First-principles data

WC gives Ba2CoZnO2S2 [P3m1, no. 156] an energy of formation of -1.60 eV/atom.

PET-MAD-S 1.6 (machine-learned potential) gives Tl3Bi [P63/mmc, no. 194] an energy of formation of 0.04 eV/atom.

r²SCAN+D3(BJ) predicts that C16H24I4CuN2 [C2, no. 5] has an energy of formation of -0.20 eV/atom.

r2SCAN gives Ba2PtO2F2 [I4/mmm, no. 139] an energy of formation of -2.77 eV/atom.

LDA predicts that MgSbTe2Br [C2/m, no. 12] (remark: doubtful: it includes the strain energy of another functional's geometry) has an energy of formation of -0.67 eV/atom.

RPA@r²SCAN gives WTa2VC3 [R3m, no. 160] an energy of formation of -0.47 eV/atom.

r2SCAN predicts that W2Ir3Ru3 [P-3m1] has an energy of formation of -0.27 eV/atom.

r²SCAN+rVV10 predicts that C7H4Br2O [P21/m, no. 11] has an energy of formation of -0.08 eV/atom.

PET-OMat-S (machine-learned potential) gives Co5NiAl6 [Cmmm] an energy of formation of -0.61 eV/atom.

r2SCAN gives RuPtNi4Si6 [Pmm2, no. 25] an energy of formation of -0.46 eV/atom.

r2SCAN predicts that KAlTe2 [Cccm, no. 66] has an energy of formation of -0.91 eV/atom.

BEEF-vdW gives Co3CuIn2 [P3m1, no. 156] (remark: doubtful: it includes the strain energy of another functional's geometry) an energy of formation of 0.43 eV/atom.

SevenNet-l3i5 (machine-learned potential) predicts that Y5O [R-3m, no. 166] has an energy of formation of -0.73 eV/atom.

MACE-MPA-0 (machine-learned potential) predicts that MgBi4O8 [P-1] has an energy of formation of -1.47 eV/atom.

PBEsol predicts that ScZrP2 [P4/mmm] has an energy of formation of -1.52 eV/atom.

PET-OMAD-S (machine-learned potential) predicts that half-Heusler HfPtPb [F-43m] has an energy of formation of -0.68 eV/atom.